Computed values

## (Si_Al, C_N) defect pair at the 180° domain wall parallel to (21-30) in hexagonal wurtzite AlN, IDB*, kink density 1 per 2.5 cells, wall displacement via kink migration, defect charge state q = 0, located at (0.333, 0.667, 0) and (-0.333, 0.333, 0) in the non-polar reference (parent) cell, wall coverage one per 82 Å²
r2SCAN+rVV10 results
d_min(C) in the preferred domain: 1.78 angstrom
Bader charge on C in the energetically favoured domain: -3.05 e

## C dopant on the N sublattice at the (21-30)-plane 180° domain wall in wurtzite AlN, IDB* structure, kink-kink separation 2.5 cells, kink-mediated wall motion using the existing kinks, defect charge state q = -1, areal density 1/(82 Å²) on the wall
r2SCAN+rVV10 results
d_min(C) at the lowest-energy domain-wall site: 1.87 angstrom
net atomic charge of C from Bader analysis, most stable site at the DW: -3.10 e
d_min(C) in the preferred domain: 1.89 angstrom
Bader charge on C in the energetically favoured domain: -3.09 e